Calculated properties

| formula | symmetry | case | theory | remark | result |
|---|---|---|---|---|---|
| Sn₆CuAu₃Pd₂ (110) | C2/m | 8.2 Å film | r2SCAN | - | density of states within about 0.2 eV of the Fermi level 0.465 states/eV per atom |
| Bi₂Hg (101̄1) | P3̄m1 | 9.4 Å film | r²SCAN+D4 | - | surface energy 0.37 J/m² |
| W₃Ti₂C₂N₃ | P3m1 | sulfur on the carbon site (SC) (next to 6 W), 1 in 8 | r2SCAN | - | substitution energy 2.78 eV |
| WCu4Al3 | P4/mmm | (110) surface, 5.8 Å film | HSE06 | - | calculated band gap 0.00 eV |
| Ru₂Cr (100) | Pnma | 5.1 Å film | r2SCAN | - | mean distance to the nearest neighbour 2.436 Å; distance between the film's outermost nuclei 4.092 Å; shortest distance between two atoms 2.352 Å |
| RhPtLaGe₂ (100) | P4/nmm | 8.5 Å film | PBEsol | - | surface energy 1.40 J/m² |
| Nb4SnC2S | P-6m2 | (11-20) surface, 6.5 Å film | PBEsol | doubtful | density of states within about 0.2 eV of the Fermi level 0.691 states/eV per atom |
| Ga₆ZrMg | P4/mmm | mercury on the gallium site (HgGa) (site 2 of 2), 1 in 24 | r2SCAN | - | density of states within about 0.4 eV of the Fermi level 0.343 states/eV per atom |
| Si₇C₅Ge₂ | I4̄m2 | - | LDA | - | density of states within about 0.4 eV of the Fermi level 0.190 states/eV per atom |
| ZnIrScY | - | (110)-oriented slab, about 10 Å thick, with Hf for the outermost Sc | PBEsol | - | work function 3.49 eV |
| EuCaGeAs₂ | Cm | - | PBEsol | - | density 5.737 g/cm³; mean distance to the nearest neighbour 2.701 Å; lattice constant a 19.00 Å; lattice constant b 4.016 Å; lattice constant c 6.288 Å; β of the conventional cell 90.06 ° |
| V2MoSi | P42/mmc | Hf substituting for V, 1 in 16 | SevenNet-l3i5 (machine-learned potential) | - | substitution energy 0.16 eV |
| ZrKRbCl₆ | I4̄ | - | r2SCAN | - | bulk modulus 13 GPa |
| RhNiCuGa | F-43m | - | r2SCAN | - | lattice constant a 5.812 Å; density 9.976 g/cm³; mean distance to the nearest neighbour 2.517 Å; shortest distance between two atoms 2.517 Å |
| wurtzite BP | P63mc | Ni substituting for B, 1 in 36 | SOGGA | doubtful: the moment doesn't fit the electron count, so bands are partly filled on this k-mesh | net spin moment of the cell 0.771 μB; largest spin moment on one atom 0.265 μB |
| TaTi₂Si₆ | C222 | - | PET-OMat-S (machine-learned potential) | - | lowest optical phonon at the zone centre (negative if imaginary) 115.5 cm⁻¹ |
| HfV₂MgO₆ | R3 | tantalum on the hafnium site (Ta_Hf), 1 in 4 | r2SCAN | - | net spin moment of the cell 17 μB; largest spin moment on one atom 1.789 μB |
| 2H-CuAlO2 | P63/mmc | (10-10) surface, 7.4 Å film | BEEF-vdW | - | electron affinity 3.61 eV |
| AlGa₃P₂Sb₂ | Amm2 | neutral vacant aluminum site (VAl), 32-atom cell, from the pure elements | PET-OMAD-S (machine-learned potential) | - | formation energy 2.37 eV |
| CuBSe2 | Pna21 | (010) surface, 11.0 Å film | PBEsol | - | electron affinity 3.60 eV |
| Au₅Ba₂SbAs₂ | P4̄m2 | - | HSE06 | doubtful | density of states within about 0.4 eV of the Fermi level 0.278 states/eV per atom |
| RbAuBr₄ (rubidium tetrabromoaurate) | P2₁/c | (001)-oriented surface, 4.4 Å film | HSE06 | - | calculated band gap 2.58 eV |
| PdTa₃ | Pm3̄n | gold on the palladium site (AuPd), 1 in 8 | r2SCAN | - | substitution energy 0.44 eV |
| CuCo₄Se₈ | F4̄3m | - | r2SCAN | - | density of states within about 0.4 eV of the Fermi level 0.510 states/eV per atom |